La4Pd3Au5 (Pm)
functional: DFT (r2SCAN)
ΔE_f: -0.88 eV atom⁻¹

ZnCoFe4O8 (R3m)
functional: r2SCAN+U
B_0: 186 GPa

Y2PdAu (Amm2)
functional: DFT (r2SCAN)
free-carrier plasma energy without interband screening: 4.07 eV
lowest bare plasma energy over all polarisations: 3.30 eV
position of the lowest plasmon resonance: 11.95 eV
−ε_1/ε_2 at 633 nm: 0.40
solar absorptivity of the opaque material: 39 %
daylight transmittance of a 10 nm film: 36 %

TiRhZn2 (P21/m)
functional: DFT (r2SCAN)
ratio of absorption cross-section to particle volume for a small sphere suspended in water at wavelengths of 400 to 700 nm: 13 μm²/μm³
ratio of absorption cross-section to particle volume for a small sphere suspended in water at wavelengths of 700 to 1350 nm: 4.9 μm²/μm³

ZnVO(SeO3)2 (P21/c)
functional: hybrid DFT (HSE06)
calculated VBM–CBM gap: 3.46 eV

CoTi4Te8 (C2/m)
functional: r2SCAN+rVV10
avg. Bader charge (Co): 0.39 e
avg. Bader charge (Ti): 1.46 e
avg. Bader charge (Te): -0.78 e

Ba2AgZn3 (Cm)
functional: DFT (r2SCAN)
avg. Bader vol. (Ba): 28.4 Å3
avg. Bader vol. (Ag): 28.4 Å3
avg. Bader vol. (Zn): 24.4 Å3

Mo5Sb4 (I4/m)
functional: DFT (r2SCAN)
Fermi-level DOS projected onto Mo 4d orbitals (per eV per Mo atom): 0.87
Fermi-level DOS projected onto Sb 5s orbitals (per eV per Sb atom): 0.019
Fermi-level DOS projected onto Sb 5p orbitals (per eV per Sb atom): 0.11

RaMnO2Br (Cmcm)
functional: r2SCAN+U
volume: 23.6 Å³ per atom

Pd2SbO6 (P42/mnm)
functional: DFT (r2SCAN)
interband imaginary permittivity ε″ at 3 eV: 6.9
interband imaginary permittivity ε″ at 5 eV: 6.2

Fe2Co5Ni (I4/mmm)
functional: DFT (r2SCAN)
ΔE_f: -0.03 eV atom⁻¹

K3AgPu2S6 (C2/m)
functional: hybrid DFT (HSE06)
calculated smallest valence-to-conduction band separation at the same k-point: 1.36 eV

Cs5IO6 (C2/m)
functional: DFT (r2SCAN)
V_zz at the I nucleus: 1.08 ×10²¹ V/m²
EFG asymmetry parameter η at the I site: 0.28
I quadrupolar coupling constant C_Q (absolute value): 17.9 MHz
highest NQR transition frequency for I: 5.29 MHz

Sc12CuIn3 (P4/mmm)
functional: DFT (r2SCAN)
avg. Bader charge (Sc): 0.87 e
avg. Bader charge (Cu): -2.50 e
avg. Bader charge (In): -2.43 e

Na2MnAlS4 (I-4)
functional: hybrid DFT (HSE06)
calculated smallest valence-to-conduction band separation at the same k-point: 1.85 eV

Na2ZrBr6 (P-31m)
functional: r2SCAN+rVV10
nearest-neighbour Zr–Br distance: 2.64 angstrom
nearest-neighbour Na–Br distance: 2.92 angstrom

Th2Cd3Sn3 (Pmmm)
functional: DFT (r2SCAN)
ratio of absorption cross-section to particle volume for a small sphere suspended in water at wavelengths of 400 to 700 nm: 20 μm²/μm³
ratio of absorption cross-section to particle volume for a small sphere suspended in water at wavelengths of 700 to 1350 nm: 4.2 μm²/μm³

Ba3Ag9Ga2 (Immm)
functional: DFT (r2SCAN)
interband imaginary permittivity ε″ at 0.5 eV: 84
interband imaginary permittivity ε″ at 0.75 eV: 59
interband imaginary permittivity ε″ at 1 eV: 35
interband imaginary permittivity ε″ at 1.25 eV: 29
interband imaginary permittivity ε″ at 1.5 eV: 21
interband imaginary permittivity ε″ at 2 eV: 13

pyrochlore Sc2Si2O7 (Fd-3m)
functional: r2SCAN shifted to the HSE06 gap
direct-transition absorption onset at α = 10 × 10⁴ cm⁻¹: 6.38 eV
linear absorption coefficient (direct transitions, 589 nm): 0.00 per μm
photovoltaic efficiency limit of a 0.5 μm film from direct optical transitions: 0.0 %

La2AgSi3 (Imm2)
functional: DFT (r2SCAN)
number of 3p electrons per silicon atom in filled states: 2.9
occupied Si 3p band center relative to the Fermi level: -3.06 eV

Hf4Mn2In5 (P2/m)
functional: DFT (r2SCAN)
net magnetization: 0.41 Bohr magnetons per atom

PtGaF6 (P-1)
functional: hybrid DFT (HSE06)
calculated smallest valence-to-conduction band separation at the same k-point: 3.16 eV

Y4Sn2N (I4/mmm)
functional: DFT (r2SCAN)
ratio of absorption cross-section to particle volume for a small sphere suspended in water at wavelengths of 400 to 700 nm: 17 μm²/μm³
ratio of absorption cross-section to particle volume for a small sphere suspended in water at wavelengths of 700 to 1350 nm: 6.4 μm²/μm³

Mn6FeCo (P4/mmm)
functional: DFT (r2SCAN)
net magnetization: 1.10 Bohr magnetons per atom